Computed values

BeZnGe₂As₄ (I4̄), Fe atom occupying a Zn lattice site (Fe_Zn) by r2SCAN with HSE06 band edges => no. of unpaired electrons for defect charge +1 5, no. of unpaired electrons for defect charge 0 4, no. of unpaired electrons for defect charge -1 3
La₆RhGe₂S₁₄ (P1), (010) facet, S termination above S and La, from the bulk band edges by DFT-r2SCAN => ionization potential (IP) 4.76 eV
Y₃GaO₆ (Cmc2₁), (010) facet, 2 O termination above O and 3 Y by DFT-r2SCAN => outward displacement of the outermost O atoms relative to the slab centre -0.13 Å
KLi₂BO₃ (Pnma), (011) facet, Li termination above K by DFT-r2SCAN => average surface stress (fxx + fyy)/2 (positive in tension) 0.0 N/m
Zn3GaAlSe6 (R3), Ga vacancy by r2SCAN with HSE06 band edges => no. of unpaired electrons for defect charge -2 1, no. of unpaired electrons for defect charge -3 0.00
KCrP2S7 (C2), (001) surface, ending in half a plane of K over S by DFT-r2SCAN => outward displacement of the outermost K atoms relative to the slab centre -0.65 Å
ZnTi(BO3)2 (P21/c), Ti vacancy by r2SCAN with HSE06 band edges => (4+/3+) defect level above the top of the valence band 0.51 eV, (4+/3+) defect level below the bottom of the conduction band 3.88 eV, (+/0) defect level above the top of the valence band 1.54 eV, (+/0) defect level below the bottom of the conduction band 2.85 eV, (0/3-) defect level above the top of the valence band 1.98 eV, (0/3-) defect level below the bottom of the conduction band 2.40 eV
Sr₂CuGaO₃S (P4/nmm), Li atom occupying a Sr lattice site (Li_Sr), site 2c at 0.25 0.25 0.18 by DFT-HSE06 => (0/-) defect level above the top of the valence band 0.10 eV, (0/-) defect level below the bottom of the conduction band 1.96 eV
RbCu₂VS₄ (Ama2), vacancy on the S sublattice (v_S), site 4b at 0.25 0.3 0.51 by r2SCAN with HSE06 band edges (remark: further charges may be stable) => no. of unpaired electrons for defect charge +1 1, no. of unpaired electrons for defect charge 0 0.00
fcc Rh, (100) facet, Rh termination above Rh by DFT-r2SCAN => average surface stress (fxx + fyy)/2 (positive in tension) 2.7 N/m
ordered InSe₀.₅S₀.₅ (P3m1) by r2SCAN+rVV10 => exfoliation energy 8.9 meV/Å², energy cost per atom of exfoliating a layer 31 meV atom⁻¹, interlayer binding energy for an energetically more favourable stacking 15.7 meV/Å², electrostatic potential step across the monolayer 0.36 eV
MgBeS₂ (I4̄2d), Tm atom occupying a Mg lattice site (Tm_Mg), in the growth that favours it most by r2SCAN with HSE06 band edges (remark: further charges may be stable) => formation energy (charge +1, Fermi level at VBM) -1.35 eV, formation energy (charge 0, Fermi level at VBM) 2.28 eV, formation energy (charge -1, Fermi level at VBM) 6.76 eV
rhombohedral SbI3 (R-3), (10-14) surface, ending in I (out of SbI2) over half a plane of I, SbI (out of SbI2) and SbI2, from the bulk band edges by r2SCAN+rVV10 => ionization potential (IP) 6.21 eV
α-TeO2 (P41212), N on O's site by r2SCAN with HSE06 band edges => PL FWHM (300 K, electron capture, initial charge 0) 0.61 eV
AuInO₂ (R3̄m), (011̄2) facet, O termination above AuIn, from the bulk band edges by DFT-HSE06 => ionization potential (IP) 5.56 eV
Ti₂CN (R3̄m), (101̄4) facet, Ti₂CN termination above Ti₂CN by DFT-r2SCAN => workfunction 3.41 eV